| formula | symmetry | system | method | result |
|---|---|---|---|---|
| Mn3FeNi4 | P4/mmm | -1% biaxial strain in the (001) plane | DFT (PBEsol) | density of states within about 0.2 eV of the Fermi level 0.825 states/eV per atom; spin polarisation near the Fermi level -35.40 %; largest spin moment on one atom 3.381 μB; energy relative to the unstrained cell 0.490 meV/atom; mean in-plane stress, positive in tension -0.523 GPa |
| purple plague (AuAl₂) | Fm-3m | under an applied pressure of 5 GPa | r2SCAN meta-GGA | density of states within about 0.2 eV of the Fermi level 0.284 states/eV per atom; mean Fermi velocity 11.36 10⁵ m/s |
| AgAl | P-6m2 | (0001) in-plane biaxial strain of +1.6% | PW91 | density of states within about 0.2 eV of the Fermi level 0.277 states/eV per atom; mean Fermi velocity 9.995 10⁵ m/s; energy relative to the unstrained cell 3.164 meV/atom; mean in-plane stress, positive in tension 1.846 GPa |
| NbW₆ | Fmmm | -0.5% [001] uniaxial strain | DFT (PBE) | density of states within about 0.2 eV of the Fermi level 0.406 states/eV per atom; energy relative to the unstrained cell 0.464 meV/atom; uniaxial stress, positive in tension -1.742 GPa |
| GeSi₂C₂Sn | Cm | - | DFT (PBEsol) | density of states within about 0.2 eV of the Fermi level 0.109 states/eV per atom |
| MnMoCN | P-6m2 | +1.12% [0001]/[1-100] shear strain | DFT (PBEsol) | density of states within about 0.2 eV of the Fermi level 0.738 states/eV per atom; spin polarisation near the Fermi level 34.76 %; largest spin moment on one atom 1.736 μB; energy relative to the unstrained cell 0.696 meV/atom; shear stress 2.167 GPa |
| TaMo7 | P2/m | - | PBEsol+SOC | density of states within about 0.2 eV of the Fermi level 0.562 states/eV per atom |
| Sn3Ge5 | P3m1 | - | RPBE | density of states within about 0.2 eV of the Fermi level 0.135 states/eV per atom |
| Ti2MoN3 | Immm | - | r2SCAN meta-GGA | density of states within about 0.2 eV of the Fermi level 0.438 states/eV per atom |
| Sn₂Pb₂CGe₃ | R3m | - | SCAN | density of states within about 0.2 eV of the Fermi level 0.170 states/eV per atom |
| ordered Sn₀.₅Ge₀.₅As | I-42d | - | DFT (PBE) | density of states within about 0.2 eV of the Fermi level 0.297 states/eV per atom |
| Ti₃NbIrCu₅ | Amm2 | under an applied pressure of 8 GPa | LAK | density of states within about 0.2 eV of the Fermi level 0.443 states/eV per atom |
| Cr₂VWMn₄ | R-3m | - | revPBE | density of states within about 0.2 eV of the Fermi level 1.295 states/eV per atom |
| PtNiGeSi | Pmn2₁ | - | DFT (PBEsol) | density of states within about 0.2 eV of the Fermi level 0.287 states/eV per atom |
| Sc₂In | P6₃/mmc | - | DFT (PBEsol) | density of states within about 0.2 eV of the Fermi level 1.356 states/eV per atom |
| PtZnSi | F-43m | - | DFT (PBEsol) | density of states within about 0.2 eV of the Fermi level 0.386 states/eV per atom; mean Fermi velocity 10.16 10⁵ m/s |